At the HSE06 on r²SCAN geometries level, Be-doped InP (F-43m, 6.1×10²⁰ cm⁻³, 3.12% of In sites substituted) (without spin-orbit coupling, r2SCAN+rVV10 cell size and shape kept as before doping, periodically spaced neutral dopants) (remark: not checked against measurements) shows a shift of the valence band maximum on doping, referenced to the host atomic cores of 0.058 eV, a retained spectral weight at the valence band maximum (VBM) of 98 %, a Be character at the top of the valence band of 0.3 %, a dopant-induced CB edge shift (host-core reference) of 0.047 eV, an unfolded spectral weight of the conduction band minimum of 100 % and a fraction of the conduction band edge state on beryllium of 0.7 %.
According to TASK on r²SCAN geometries, 1.56 at.% C-substituted Ge (Fd-3m, impurity density 6.8×10²⁰ cm⁻³) (neutral dopants arranged periodically, fixed undoped r2SCAN cell, without spin-orbit interaction, Ec evaluated at L) (remark: not checked against measurements) has a shift of the valence band maximum on doping, referenced to the host atomic cores of -0.020 eV, a retained spectral weight at the valence band maximum (VBM) of 97 %, a C character at the top of the valence band of 1.2 %, a dopant-induced CB edge shift (host-core reference) of -0.105 eV, an unfolded spectral weight of the conduction band minimum of 93 % and a fraction of the conduction band edge state on carbon of 1.3 %.
At the HSE06 on r²SCAN geometries level, In-doped SiGe (F-43m, 7.3×10²⁰ cm⁻³, 3.12% of Si sites substituted) (chemically ordered alloy, periodic neutral impurities, r2SCAN lattice of the undoped host, spin-orbit coupling neglected) (remark: not checked against measurements) shows a shift of the valence band maximum on doping, referenced to the host atomic cores of 0.189 eV, a retained spectral weight at the valence band maximum (VBM) of 89 %, an In character at the top of the valence band of 5.4 %, a dopant-induced CB edge shift (host-core reference) of 0.047 eV, an unfolded spectral weight of the conduction band minimum of 98 % and a fraction of the conduction band edge state on indium of 1.1 %.
At the TASK on r²SCAN geometries level, 0.463 at.% In-substituted Si (Fd-3m, impurity density 2.3×10²⁰ cm⁻³) (non-SOC calculation, ordered array of neutral impurities, host at its undoped r2SCAN lattice constants) (remark: not checked against measurements) shows a shift of the valence band maximum on doping, referenced to the host atomic cores of 0.089 eV, a retained spectral weight at the valence band maximum (VBM) of 87 %, an In character at the top of the valence band of 4.5 %, a dopant-induced CB edge shift (host-core reference) of 0.016 eV, an unfolded spectral weight of the conduction band minimum of 99 % and a fraction of the conduction band edge state on indium of 0.4 %.
According to LAK on r²SCAN geometries, Ia-3 In2O3 with 4.8×10²⁰ Sn atoms/cm³ occupying 1.56% of the In positions (neutral dopant in a periodic supercell, site coordinated by 6 O, undoped r2SCAN lattice parameters, site symmetry -3, without SOC) (remark: not checked against measurements; another form is close in energy, and other methods may prefer it) has a shift of the valence band maximum on doping, referenced to the host atomic cores of -0.015 eV, a retained spectral weight at the valence band maximum (VBM) of 96 %, a Sn character at the top of the valence band of 0.0 %, a dopant-induced CB edge shift (host-core reference) of -0.043 eV, an unfolded spectral weight of the conduction band minimum of 99 % and a fraction of the conduction band edge state on tin of 1.3 %.
According to TASK on r²SCAN geometries, InP (F-43m) with S on 1.56% of the P sites (3.1×10²⁰ cm⁻³) (periodic array of neutral dopants, at the undoped r2SCAN+rVV10 lattice, no spin-orbit coupling) (remark: not checked against measurements) has a shift of the valence band maximum on doping, referenced to the host atomic cores of -0.030 eV, a retained spectral weight at the valence band maximum (VBM) of 98 %, a S character at the top of the valence band of 0.4 %, a dopant-induced CB edge shift (host-core reference) of -0.081 eV, an unfolded spectral weight of the conduction band minimum of 94 % and a fraction of the conduction band edge state on sulfur of 1.8 %.
At the LAK on r²SCAN geometries level, Sn-doped SiGe (F-43m, 2.2×10²⁰ cm⁻³, 0.926% of Ge sites substituted) (chemically ordered alloy, periodic neutral impurities, r2SCAN lattice of the undoped host, spin-orbit coupling neglected) (remark: not checked against measurements) shows a shift of the valence band maximum on doping, referenced to the host atomic cores of 0.007 eV, a retained spectral weight at the valence band maximum (VBM) of 99 %, a Sn character at the top of the valence band of 1.0 %, a dopant-induced CB edge shift (host-core reference) of 0.001 eV, an unfolded spectral weight of the conduction band minimum of 100 % and a fraction of the conduction band edge state on tin of 0.6 %.
At the r2SCAN level, InP (F-43m) with C on 1.56% of the P sites (3.1×10²⁰ cm⁻³) (periodic array of neutral dopants, at the undoped r2SCAN+rVV10 lattice, no spin-orbit coupling) (remark: not checked against measurements) shows a shift of the valence band maximum on doping, referenced to the host atomic cores of 0.026 eV, a retained spectral weight at the valence band maximum (VBM) of 99 %, a C character at the top of the valence band of 1.7 %, a dopant-induced CB edge shift (host-core reference) of -0.031 eV, an unfolded spectral weight of the conduction band minimum of 98 % and a fraction of the conduction band edge state on carbon of 1.3 %.
At the LAK on r²SCAN geometries level, R3m-structured InGaZnO4 with 7.7×10²⁰ Ti atoms per cubic centimeter in place of 6.25% of its In atoms (crystal with separate Ga and Zn layers, neutral dopants in a periodic supercell, undoped r2SCAN lattice parameters, without SOC) (remark: not checked against measurements; dopant states pin the Fermi level, so the carrier count is an estimate) shows a shift of the valence band maximum on doping, referenced to the host atomic cores of 0.011 eV, a retained spectral weight at the valence band maximum (VBM) of 99 %, a Ti character at the top of the valence band of 0.0 %, a dopant-induced CB edge shift (host-core reference) of 0.030 eV, an unfolded spectral weight of the conduction band minimum of 98 % and a fraction of the conduction band edge state on titanium of 0.9 %.
According to HSE06 on r²SCAN geometries, InGaZnO4 in the R3m structure with 11.1% Sn occupancy of the Ga positions (dopant density 1.4×10²¹ cm⁻³) (crystal with separate Ga and Zn layers, neutral dopants in a periodic supercell, undoped r2SCAN lattice parameters, without SOC) (remark: not checked against measurements) has a shift of the valence band maximum on doping, referenced to the host atomic cores of -0.042 eV, a retained spectral weight at the valence band maximum (VBM) of 96 %, a Sn character at the top of the valence band of 0.1 %, a dopant-induced CB edge shift (host-core reference) of -0.330 eV, an unfolded spectral weight of the conduction band minimum of 98 % and a fraction of the conduction band edge state on tin of 5.8 %.
At the r2SCAN level, Si3Ge:Bi (P-4m2, 4.17% of Si sites, [Bi] = 1.5×10²¹ cm⁻³) (ordered alloy, periodic array of neutral dopants, site beside 2 Si and 2 Ge, at the undoped r2SCAN lattice, site symmetry mm2, no spin-orbit coupling) (remark: not checked against measurements; another form is close in energy, and other methods may prefer it) shows a shift of the valence band maximum on doping, referenced to the host atomic cores of -0.052 eV, a retained spectral weight at the valence band maximum (VBM) of 95 %, a Bi character at the top of the valence band of 6.2 %, a dopant-induced CB edge shift (host-core reference) of -0.060 eV, an unfolded spectral weight of the conduction band minimum of 93 % and a fraction of the conduction band edge state on bismuth of 2.4 %.
According to HSE06 on r²SCAN geometries, 1.56 at.% Ge-substituted Si (Fd-3m, impurity density 7.7×10²⁰ cm⁻³) (non-SOC calculation, ordered array of neutral impurities, host at its undoped r2SCAN lattice constants) (remark: not checked against measurements) has a shift of the valence band maximum on doping, referenced to the host atomic cores of 0.010 eV, a retained spectral weight at the valence band maximum (VBM) of 100 %, a Ge character at the top of the valence band of 2.5 %, a dopant-induced CB edge shift (host-core reference) of 0.003 eV, an unfolded spectral weight of the conduction band minimum of 99 % and a fraction of the conduction band edge state on germanium of 2.0 %.
According to LAK on r²SCAN geometries, 4H-SiC (space group P6₃mc) in which N replaces 2.08% of the C atoms (1.0×10²¹ cm⁻³) (periodically repeated neutral dopants, k site coordinated by 4 Si, r2SCAN lattice constants of the pristine host, site symmetry 3m, no SOC) (remark: not checked against measurements; another form is close in energy, and other methods may prefer it) has a shift of the valence band maximum on doping, referenced to the host atomic cores of -0.044 eV, a retained spectral weight at the valence band maximum (VBM) of 98 %, a N character at the top of the valence band of 0.6 %, a dopant-induced CB edge shift (host-core reference) of -0.099 eV, an unfolded spectral weight of the conduction band minimum of 99 % and a fraction of the conduction band edge state on nitrogen of 1.9 %.
According to TASK on r²SCAN geometries, In2O3 (cubic, Ia-3) with 6.25% Sb occupancy of the In sublattice (1.9×10²¹ cm⁻³) (charge-neutral periodic doping, site bonded to 6 oxygen atoms, cell fixed to the undoped r2SCAN lattice, no spin-orbit interaction) (remark: not checked against measurements) has a shift of the valence band maximum on doping, referenced to the host atomic cores of -0.057 eV, a retained spectral weight at the valence band maximum (VBM) of 95 % and a Sb character at the top of the valence band of 0.3 %.
At the r2SCAN level, Ga-doped SiGe (F-43m, 3.7×10²⁰ cm⁻³, 1.56% of Ge sites substituted) (chemically ordered alloy, periodic neutral impurities, r2SCAN lattice of the undoped host, spin-orbit coupling neglected) (remark: not checked against measurements) shows a shift of the valence band maximum on doping, referenced to the host atomic cores of 0.063 eV, a retained spectral weight at the valence band maximum (VBM) of 97 %, a Ga character at the top of the valence band of 2.4 %, a dopant-induced CB edge shift (host-core reference) of 0.028 eV, an unfolded spectral weight of the conduction band minimum of 99 % and a fraction of the conduction band edge state on gallium of 0.4 %.
At the r2SCAN level, Sn-doped InAs (F-43m, 5.6×10²⁰ cm⁻³, 3.12% of In sites substituted) (without spin-orbit coupling, r2SCAN+rVV10 cell size and shape kept as before doping, periodically spaced neutral dopants) (remark: not checked against measurements) shows a shift of the valence band maximum on doping, referenced to the host atomic cores of -0.041 eV, a retained spectral weight at the valence band maximum (VBM) of 99 %, a Sn character at the top of the valence band of 0.5 %, a dopant-induced CB edge shift (host-core reference) of -0.094 eV, an unfolded spectral weight of the conduction band minimum of 97 % and a fraction of the conduction band edge state on tin of 2.5 %.
At the TASK on r²SCAN geometries level, Sb-doped 3C-SiC (F-43m) with 3.12% of the C sites substituted (1.5×10²¹ cm⁻³) (non-SOC calculation, ordered array of neutral impurities, host at its undoped r2SCAN lattice constants) (remark: not checked against measurements) shows a shift of the valence band maximum on doping, referenced to the host atomic cores of 0.441 eV, a retained spectral weight at the valence band maximum (VBM) of 53 %, a Sb character at the top of the valence band of 27 %, a dopant-induced CB edge shift (host-core reference) of -0.154 eV, an unfolded spectral weight of the conduction band minimum of 97 % and a fraction of the conduction band edge state on antimony of 4.6 %.
At the HSE06 on r²SCAN geometries level, Cd-doped GaAs (F-43m, 6.9×10²⁰ cm⁻³, 3.12% of Ga sites substituted) (non-SOC calculation, ordered array of neutral impurities, host at its undoped r2SCAN lattice constants) (remark: not checked against measurements) shows a shift of the valence band maximum on doping, referenced to the host atomic cores of 0.125 eV, a retained spectral weight at the valence band maximum (VBM) of 94 %, a Cd character at the top of the valence band of 2.7 %, a dopant-induced CB edge shift (host-core reference) of 0.054 eV, an unfolded spectral weight of the conduction band minimum of 94 % and a fraction of the conduction band edge state on cadmium of 0.3 %.
According to r2SCAN, heavily C-doped Si3Ge (P-4m2) with 3.12% substitution on the Ge sublattice (3.8×10²⁰ cm⁻³) (chemically ordered alloy, periodic neutral impurities, r2SCAN lattice of the undoped host, spin-orbit coupling neglected) (remark: not checked against measurements) has a shift of the valence band maximum on doping, referenced to the host atomic cores of -0.006 eV, a retained spectral weight at the valence band maximum (VBM) of 98 %, a C character at the top of the valence band of 0.5 %, a dopant-induced CB edge shift (host-core reference) of -0.019 eV, an unfolded spectral weight of the conduction band minimum of 91 % and a fraction of the conduction band edge state on carbon of 3.2 %.
At the r2SCAN level, 3C-SiC (F-43m) with Sb on 6.25% of the C sites (3.0×10²¹ cm⁻³) (periodic array of neutral dopants, at the undoped r2SCAN lattice, no spin-orbit coupling) (remark: not checked against measurements) shows a shift of the valence band maximum on doping, referenced to the host atomic cores of 0.620 eV, a retained spectral weight at the valence band maximum (VBM) of 55 %, a Sb character at the top of the valence band of 30 %, a dopant-induced CB edge shift (host-core reference) of -0.239 eV, an unfolded spectral weight of the conduction band minimum of 96 % and a fraction of the conduction band edge state on antimony of 8.0 %.
At the LAK on r²SCAN+rVV10 geometries level, Ta-doped 2H-MoTe2 (P63/mmc) with 3.12% of Mo sites substituted (4.1×10²⁰ cm⁻³) (layered bulk, neutral dopants in a periodic supercell, undoped r2SCAN+rVV10 lattice parameters, without SOC) (remark: not checked against measurements) shows a shift of the valence band maximum on doping, referenced to the host atomic cores of 0.040 eV, a retained spectral weight at the valence band maximum (VBM) of 95 %, a Ta character at the top of the valence band of 2.4 %, a dopant-induced CB edge shift (host-core reference) of 0.021 eV, an unfolded spectral weight of the conduction band minimum of 98 % and a fraction of the conduction band edge state on tantalum of 0.7 %.
At the HSE06 on r²SCAN geometries level, InP:Si (F-43m, [Si] = 1.2×10²¹ cm⁻³, 6.25% of the In sublattice) (without spin-orbit coupling, r2SCAN+rVV10 cell size and shape kept as before doping, periodically spaced neutral dopants) (remark: not checked against measurements) shows a shift of the valence band maximum on doping, referenced to the host atomic cores of -0.110 eV, a retained spectral weight at the valence band maximum (VBM) of 93 %, a Si character at the top of the valence band of 0.6 %, a dopant-induced CB edge shift (host-core reference) of -0.230 eV, an unfolded spectral weight of the conduction band minimum of 94 % and a fraction of the conduction band edge state on silicon of 3.7 %.
According to HSE06 on r²SCAN geometries, SnO2:Ti (P42/mnm, 4.17% of the Sn sublattice, [Ti] = 1.1×10²¹ cm⁻³) (non-SOC calculation, ordered array of neutral impurities, host at its undoped r2SCAN lattice constants) (remark: not checked against measurements) has a shift of the valence band maximum on doping, referenced to the host atomic cores of 0.045 eV, a retained spectral weight at the valence band maximum (VBM) of 98 %, a Ti character at the top of the valence band of 0.0 %, a dopant-induced CB edge shift (host-core reference) of 0.146 eV, an unfolded spectral weight of the conduction band minimum of 95 % and a fraction of the conduction band edge state on titanium of 0.6 %.
According to TASK on r²SCAN geometries, heavily C-doped Si3Ge (P-4m2) with 0.694% substitution on the Si sublattice (2.5×10²⁰ cm⁻³) (ordered alloy, periodic array of neutral dopants, site beside 4 Si, at the undoped r2SCAN lattice, site symmetry -42m, no spin-orbit coupling) (remark: not checked against measurements; another form is close in energy, and other methods may prefer it) has a shift of the valence band maximum on doping, referenced to the host atomic cores of -0.002 eV, a retained spectral weight at the valence band maximum (VBM) of 98 %, a C character at the top of the valence band of 0.4 %, a dopant-induced CB edge shift (host-core reference) of -0.011 eV, an unfolded spectral weight of the conduction band minimum of 99 % and a fraction of the conduction band edge state on carbon of 0.0 %.